When an N vacancy (charge +1; 3.2 Å into the amorphous Si2N2O from the interface; nearest its centre are Si at 1.5 Å, Si at 1.8 Å and O at 2.4 Å) in a stack of Si2N2O on (001)-oriented Si is calculated with PBEsol on HSE06 geometries (remark: atoms' shifts narrowly missed their lab check; one small model of the interface), the change in initial-state Si 2p binding energy caused by the defect at one atom 2.9 Å from its centre is 0.31 eV, the defect-induced N 1s XPS binding energy shift in the initial-state approximation for the one atom of the lower-valued of 2 types located 2.9 Å from the center of the defect is 0.28 eV, the change in N 1s binding energy on introducing the defect (initial-state model, single atom, higher in value of 2 kinds of site 2.9 Å from the defect centre) is 0.49 eV, the defect-induced N 1s XPS binding energy shift in the initial-state approximation for the one atom of the lower-valued of 2 types located 3.0 Å from the center of the defect is 0.08 eV, the change in N 1s binding energy on introducing the defect (initial-state model, single atom, higher in value of 2 kinds of site 3.0 Å from the defect centre) is 0.52 eV and the change in initial-state N 1s binding energy caused by the defect at one atom 3.2 Å from its centre is 0.08 eV.

When a Ge vacancy (charge -1; spin moment 1 μB; 2.1 Å into the Si0.75Ge0.25 from the interface; nearest its centre are Si at 0.8 Å, Si at 2.1 Å and O at 2.2 Å) in a stack of SiO2 on (001)-oriented Si0.75Ge0.25 strained to match the silicon lattice is calculated with PBEsol on HSE06 geometries (remark: atoms' shifts narrowly missed their lab check; one small model of the interface; the alloy is an ordered stand-in), the change in initial-state Si 2p binding energy caused by the defect at one atom 3.3 Å from its centre is -0.21 eV, the initial-state ΔBE(Si 2p) due to the defect (avg. of 3 atoms, 3.7 Å from defect center) is -0.28 eV, the change in initial-state Si 2p binding energy caused by the defect at one atom 3.8 Å from its centre is 0.19 eV, the defect-induced Si 2p XPS binding energy shift in the initial-state approximation for the one atom of the lower-valued of 2 types located 3.9 Å from the center of the defect is -0.56 eV, the defect-induced Si 2p XPS binding energy shift in the initial-state approximation, averaged over the 2 atoms forming the higher-valued of 2 sets located 3.9 Å from the center of the defect is -0.39 eV and the change in initial-state Si 2p binding energy caused by the defect at one atom 4.0 Å from its centre is -0.36 eV.